Calculated properties

[r²SCAN] Sn3Cu2Y2 (Cmcm): permittivity at 633 nm (ε1) = 3.5, permittivity at 633 nm (ε2) = 25
[r²SCAN] Rh7Sc4Sb6 (Im-3m): permittivity at 633 nm (ε1) = 0.16, permittivity at 633 nm (ε2) = 19
[r²SCAN] Nb2VPd (P4/mmm): permittivity at 633 nm (ε1) = -5.6, permittivity at 633 nm (ε2) = 36
[r²SCAN] NaMo6Se8 (R-3): permittivity at 633 nm (ε1) = 15, permittivity at 633 nm (ε2) = 5.2
[r²SCAN] Ga3InCu (P2_1/m): permittivity at 633 nm (ε1) = -38, permittivity at 633 nm (ε2) = 30
[r²SCAN] Ru3Nb2Mg (P4/mmm): permittivity at 633 nm (ε1) = 16, permittivity at 633 nm (ε2) = 31
[r²SCAN] PdIn6Sn2 (Amm2): permittivity at 633 nm (ε1) = -32, permittivity at 633 nm (ε2) = 25
[r²SCAN] AlIrRuSc (F-43m): permittivity at 633 nm (ε1) = 8.4, permittivity at 633 nm (ε2) = 17
[r²SCAN] RuZrSc2 (Immm): permittivity at 633 nm (ε1) = 2.5, permittivity at 633 nm (ε2) = 23
[r²SCAN] HfPd6Sn (P4/mmm): permittivity at 633 nm (ε1) = 4.1, permittivity at 633 nm (ε2) = 28
[r²SCAN] ZnAu2Y3 (P4/mmm): permittivity at 633 nm (ε1) = -2.1, permittivity at 633 nm (ε2) = 10
[r²SCAN] AlZrIr2 (P4/mmm): permittivity at 633 nm (ε1) = 7.4, permittivity at 633 nm (ε2) = 15
[r²SCAN] In5Te (Cmmm): permittivity at 633 nm (ε1) = -27, permittivity at 633 nm (ε2) = 31
[r²SCAN] Cu3Zn2 (C2/m): permittivity at 633 nm (ε1) = -17, permittivity at 633 nm (ε2) = 2.2
[r²SCAN] TiHfCN (R3m): permittivity at 633 nm (ε1) = 0.82, permittivity at 633 nm (ε2) = 4.5
[r²SCAN] MgRu2Si (Cmcm): permittivity at 633 nm (ε1) = -1.9, permittivity at 633 nm (ε2) = 22
[r²SCAN] NiBaAs2 (Cmcm): permittivity at 633 nm (ε1) = -1.6, permittivity at 633 nm (ε2) = 13
[r²SCAN] CaCuZnGa2 (I-4m2): permittivity at 633 nm (ε1) = -7.3, permittivity at 633 nm (ε2) = 14
[r²SCAN] SnMgSc6 (P4/mmm): permittivity at 633 nm (ε1) = -3.4, permittivity at 633 nm (ε2) = 13
[r²SCAN] Al4IrSr (Cmcm): permittivity at 633 nm (ε1) = -8.7, permittivity at 633 nm (ε2) = 15
[r²SCAN] AlAgTi2 (P4/mmm): permittivity at 633 nm (ε1) = 0.78, permittivity at 633 nm (ε2) = 19
[r²SCAN] Heusler SnTiPd2 (Fm-3m): permittivity at 633 nm (ε1) = 12, permittivity at 633 nm (ε2) = 15
[r²SCAN] LaCoBN (P4/nmm): permittivity at 633 nm (ε1) = 5.6, permittivity at 633 nm (ε2) = 15
[r²SCAN] Sc3N2 (P-3m1): permittivity at 633 nm (ε1) = -4.3, permittivity at 633 nm (ε2) = 11
[r²SCAN] Ni9NbSi2 (P4/mmm): permittivity at 633 nm (ε1) = -5.3, permittivity at 633 nm (ε2) = 30
[r²SCAN] MgLa3 (C2/m): permittivity at 633 nm (ε1) = -16, permittivity at 633 nm (ε2) = 23
[r²SCAN] AlZn3Pd2 (C2/c): permittivity at 633 nm (ε1) = -8.0, permittivity at 633 nm (ε2) = 14
[r²SCAN] Ir3Ru3V2 (P-6m2): permittivity at 633 nm (ε1) = 13, permittivity at 633 nm (ε2) = 46
[r²SCAN] PdSc2 (Pnma): permittivity at 633 nm (ε1) = -2.5, permittivity at 633 nm (ε2) = 15
[r2SCAN+rVV10] SnInSr4N2 (Amm2): permittivity at 633 nm (ε1) = 6.4, permittivity at 633 nm (ε2) = 7.0
[r²SCAN] GaTi3C (P2/m): permittivity at 633 nm (ε1) = 6.6, permittivity at 633 nm (ε2) = 22
[r²SCAN] Zn9GaAl2 (P4/mmm): permittivity at 633 nm (ε1) = -28, permittivity at 633 nm (ε2) = 6.5